Calculated properties

Cs2LiScCl6 in R-3m, No. 166, Mg_Sc, site 3a: 0 0 0 by r2SCAN+rVV10 with HSE06 band edges (remark: further charges may be stable) -> spectral width of the emission at room temperature (e⁻ capture, initial q = 0) 0.73 eV